At the r2SCAN+rVV10 level, IOF3 (P212121) shows a √⟨u²⟩ per Cartesian component for I at 0 K of 0.038 Å, a √⟨u²⟩ per Cartesian component for O at 0 K of 0.066 Å and a √⟨u²⟩ per Cartesian component for F at 0 K of 0.075 Å.

At the r²SCAN level, BiKO2 (#15) shows a √⟨u²⟩ per Cartesian component for K at 0 K of 0.059 Å, a √⟨u²⟩ per Cartesian component for Bi at 0 K of 0.035 Å and a √⟨u²⟩ per Cartesian component for O at 0 K of 0.064 Å.

According to r2SCAN+U, Ta4FeNiO12 (#65) has a √⟨u²⟩ per Cartesian component for Ni at 0 K of 0.040 Å, a √⟨u²⟩ per Cartesian component for Fe at 0 K of 0.042 Å, a √⟨u²⟩ per Cartesian component for Ta at 0 K of 0.030 Å and a √⟨u²⟩ per Cartesian component for O at 0 K of 0.054 Å.

According to r2SCAN+rVV10, Ga2Te2S (#9) has a √⟨u²⟩ per Cartesian component for Ga at 0 K of 0.046 Å, a √⟨u²⟩ per Cartesian component for Te at 0 K of 0.043 Å and a √⟨u²⟩ per Cartesian component for S at 0 K of 0.054 Å.

At the r²SCAN level, Al2ZnSeS3 (#1) shows a √⟨u²⟩ per Cartesian component for Zn at 0 K of 0.048 Å, a √⟨u²⟩ per Cartesian component for Al at 0 K of 0.052 Å, a √⟨u²⟩ per Cartesian component for Se at 0 K of 0.043 Å and a √⟨u²⟩ per Cartesian component for S at 0 K of 0.052 Å.

At the r²SCAN level, ZnBaB2O5 (#5) shows a √⟨u²⟩ per Cartesian component for Ba at 0 K of 0.039 Å, a √⟨u²⟩ per Cartesian component for Zn at 0 K of 0.047 Å, a √⟨u²⟩ per Cartesian component for B at 0 K of 0.055 Å and a √⟨u²⟩ per Cartesian component for O at 0 K of 0.062 Å.

According to r2SCAN+rVV10, CdMg2Se3 (#9) has a √⟨u²⟩ per Cartesian component for Mg at 0 K of 0.061 Å, a √⟨u²⟩ per Cartesian component for Cd at 0 K of 0.047 Å and a √⟨u²⟩ per Cartesian component for Se at 0 K of 0.046 Å.

At the r2SCAN+U+rVV10 level, PtMn3O8 (#166) shows a √⟨u²⟩ per Cartesian component for Mn at 0 K of 0.036 Å, a √⟨u²⟩ per Cartesian component for Pt at 0 K of 0.026 Å and a √⟨u²⟩ per Cartesian component for O at 0 K of 0.050 Å.

According to r²SCAN, SnCdGeAsP (#1) has a √⟨u²⟩ per Cartesian component for Cd at 0 K of 0.050 Å, a √⟨u²⟩ per Cartesian component for Sn at 0 K of 0.040 Å, a √⟨u²⟩ per Cartesian component for Ge at 0 K of 0.044 Å, a √⟨u²⟩ per Cartesian component for As at 0 K of 0.043 Å and a √⟨u²⟩ per Cartesian component for P at 0 K of 0.051 Å.

At the r2SCAN+rVV10 level, Nb2TeS3 (Pm) shows a √⟨u²⟩ per Cartesian component for Nb at 0 K of 0.037 Å, a √⟨u²⟩ per Cartesian component for Te at 0 K of 0.036 Å and a √⟨u²⟩ per Cartesian component for S at 0 K of 0.048 Å.

At the r²SCAN level, Ga5As3S3 (#25) shows a √⟨u²⟩ per Cartesian component for Ga at 0 K of 0.044 Å, a √⟨u²⟩ per Cartesian component for As at 0 K of 0.040 Å and a √⟨u²⟩ per Cartesian component for S at 0 K of 0.054 Å.

According to r²SCAN, Cu2CdSiSe2S2 (C2) has a √⟨u²⟩ per Cartesian component for Cu at 0 K of 0.054 Å, a √⟨u²⟩ per Cartesian component for Cd at 0 K of 0.046 Å, a √⟨u²⟩ per Cartesian component for Si at 0 K of 0.048 Å, a √⟨u²⟩ per Cartesian component for Se at 0 K of 0.042 Å and a √⟨u²⟩ per Cartesian component for S at 0 K of 0.050 Å.

According to r²SCAN, Na4PbGe2S6 (C2) has a √⟨u²⟩ per Cartesian component for Na at 0 K of 0.076 Å, a √⟨u²⟩ per Cartesian component for Pb at 0 K of 0.040 Å, a √⟨u²⟩ per Cartesian component for Ge at 0 K of 0.042 Å and a √⟨u²⟩ per Cartesian component for S at 0 K of 0.058 Å.

At the r²SCAN level, Zn2MoO7Te (#4) shows a √⟨u²⟩ per Cartesian component for Zn at 0 K of 0.045 Å, a √⟨u²⟩ per Cartesian component for Mo at 0 K of 0.038 Å, a √⟨u²⟩ per Cartesian component for Te at 0 K of 0.036 Å and a √⟨u²⟩ per Cartesian component for O at 0 K of 0.065 Å.

According to r2SCAN+rVV10, HfP2S6 (R3) has a √⟨u²⟩ per Cartesian component for Hf at 0 K of 0.035 Å, a √⟨u²⟩ per Cartesian component for P at 0 K of 0.047 Å and a √⟨u²⟩ per Cartesian component for S at 0 K of 0.055 Å.

At the r²SCAN level, ZnCu2SiTe2S2 (#5) shows a √⟨u²⟩ per Cartesian component for Cu at 0 K of 0.052 Å, a √⟨u²⟩ per Cartesian component for Zn at 0 K of 0.049 Å, a √⟨u²⟩ per Cartesian component for Si at 0 K of 0.049 Å, a √⟨u²⟩ per Cartesian component for Te at 0 K of 0.038 Å and a √⟨u²⟩ per Cartesian component for S at 0 K of 0.050 Å.